Q: What does LDA give for Sr3Mg2Ag2As4 (P-3m1) (remark: doubtful: it includes the strain energy of another functional's geometry)?
A: The formation energy per atom is -0.89 eV/atom.

Q: What does HSE06 give for CaAu2GeS2Se2 (P21212)?
A: The formation energy per atom is -0.71 eV/atom.

Q: What does r²SCAN give for La2TiAlSe6 (Fm-3m)?
A: The formation energy per atom is -1.42 eV/atom.

Task: estimate the PBEsol result for Pb4GeS5 (I4).
Answer: formation energy per atom -0.49 eV/atom

Q: What does WC give for BeCd3SeTe3 (Amm2) (remark: doubtful: it includes the strain energy of another functional's geometry)?
A: The formation energy per atom is -0.40 eV/atom.

Experimentally, CdTe (F-43m) has a formation enthalpy of -0.479 eV/atom (single crystal, 298 K).
Q: What does r²SCAN give for CdTe (P6422)?
A: The formation energy per atom is -0.47 eV/atom.

Q: What does SevenNet-0 (machine-learned potential) give for NaSc2AsO6 (R3)?
A: The formation energy per atom is -2.51 eV/atom.

Task: estimate the r²SCAN result for Ni6IrCo (P4/mmm).
Answer: formation energy per atom 0.02 eV/atom

Task: estimate the r²SCAN result for Ti4Si3O (Cmmm).
Answer: formation energy per atom -0.82 eV/atom

Q: What does AM05 give for BaMg2Ag3 (P4/mmm) (remark: doubtful: it includes the strain energy of another functional's geometry)?
A: The formation energy per atom is -0.14 eV/atom.

Task: estimate the BLYP result for Ca3SiN3 (R-3) (remark: doubtful: it includes the strain energy of another functional's geometry).
Answer: formation energy per atom -1.12 eV/atom

Task: estimate the PET-OMat-S (machine-learned potential) result for FeIn2 (Fddd) (remark: not the ground state; doubtful: it relaxed to a cell whose proportions differ from the given one's by over 8%).
Answer: formation energy per atom 0.34 eV/atom